{"compound": "periodic (111) heterostructure of alternating B1-phase MgO and ZnO layers", "system": "periodic 2/1 stack of cation planes, vanishing stress tensor, sp. gr. P-3m1", "method": "r²SCAN+rVV10", "remark": "not checked against measurements", "oxygen character of the valence-band-edge states": 0.80, "zinc character of the valence-band-edge states": 0.19, "O-projected weight of the conduction band edge": 0.47, "Zn-projected weight of the conduction band edge": 0.35, "Mg-projected weight of the conduction band edge": 0.18}
{"compound": "Ruddlesden-Popper Sr5Ti4O13 with Sr-site Ca substitution (x = 1/2 per formula unit)", "system": "fully relaxed, space group P1", "method": "r²SCAN+rVV10", "remark": "not checked against measurements", "oxygen character of the valence-band-edge states": 0.98, "Ti-projected weight of the conduction band edge": 0.95}